Computed values

B-Ta2O5 (C2/c), Ru on Ta's site
functional: r²SCAN with HSE06 band edges
remark: further charges may be stable
trap level E_t − E_v (2+/+): 1.05 eV
trap depth E_c − E_t (2+/+): 3.64 eV
trap level E_t − E_v (+/0): 1.35 eV
donor ionization energy (+/0): 3.34 eV
acceptor ionization energy (0/-): 2.61 eV
trap depth E_c − E_t (0/-): 2.09 eV

Zr(SeO3)2 (P21/c), (010) surface, ending in O over O, from the bulk band edges
functional: DFT-r2SCAN
IP: 7.1 eV

β-Ga2Se3 (Cc), interstitial Se, in the growth that favours it most
functional: r²SCAN with HSE06 band edges
remark: further charges may be stable
defect formation enthalpy with the Fermi energy at midgap: 1.78 eV

wurtzite gallium nitride, complex of a substitutional Al impurity at the Ga site and a substitutional Sn impurity at the Ga site
functional: DFT-HSE06
binding energy (> 0 is attractive) for Al_{Ga}[0] + Sn_{Ga}[+] -> (Al_{Ga}–Sn_{Ga})[+]: 0.02 eV

CdMg₄S₅ (I-4m2), substitutional F impurity at the S site, crystallographic site 4f, (x, y, z) = (0, 0.5, 0.05)
functional: r²SCAN with HSE06 band edges
trap level E_t − E_v (+/-): 2.53 eV
trap depth E_c − E_t (+/-): 1.21 eV

PdCaBN (P4/nmm), migration of the Ca vacancy, path: the easiest
functional: r²SCAN on a learned potential's paths
activation barrier for hopping: 1.41 eV

Pt₃Ge (C2/m), (110) surface plane, terminated by Pt₂Ge over Pt
functional: DFT-r2SCAN
isotropic part of the surface stress tensor (positive for tension): 3.8 N/m

Sr₂BN₂F (Pnma), Sr vacancy, Wyckoff 4c, x = 0.18, y = 0.25, z = 0.52, in the chemical potential limit that most favors the defect
functional: r²SCAN with HSE06 band edges
remark: further charges may be stable
defect formation enthalpy with the Fermi energy at midgap: 3.22 eV

Bi3AsSe3 (P21/m), (100) surface, ending in Se over Bi, from the bulk band edges
functional: DFT-HSE06
CBM depth below vacuum: 4.5 eV

SrBa₄O₅ (I4/m), H in an interstitial position
functional: r²SCAN with HSE06 band edges
trap level E_t − E_v (+/-): 2.71 eV
trap depth E_c − E_t (+/-): 0.78 eV

MgGeN₂ (magnesium germanium nitride) (I-42d), substitutional Ni impurity at the Mg site, chemical potentials set by the host's decomposition products
functional: r²SCAN with HSE06 band edges
defect formation enthalpy with the Fermi energy at midgap: 2.69 eV

2H-gallium antimonide, (21-30) surface plane, terminated by GaSb over GaSb, from the bulk band edges
functional: r²SCAN+rVV10
CBM depth below vacuum: 4.1 eV
experiment: GaSb (cubic, F-43m): electron affinity 4.06 eV (300 K)

Pt₄Pd₃Fe (I4/mmm), (001) surface plane, terminated by 2 Pt over FePd
functional: DFT-r2SCAN
E_vac − E_F: 5.4 eV

Zn₀.₂₅₅Cd₀.₇₄₅S (F-43m), random mixed crystal
functional: DFT-r2SCAN
volume: 24 Å3/atom

GaSi23 (Pm-3n), (100) surface, ending in 2 Si over 4 Si and, on the other side, ending in GaSi6 over 2 Si
functional: DFT-r2SCAN
average surface energy of the two slab faces: 1.19 J/m²
average tensile surface stress (τ_11 + τ_22)/2: -1.1 N/m

Ti₇ZrBa₈O₂₄ (I4mm), (100) surface plane, terminated by ZrTi₇O₁₆ over Ba₈O₈, from the bulk band edges
functional: DFT-r2SCAN
CBM depth below vacuum: 4.3 eV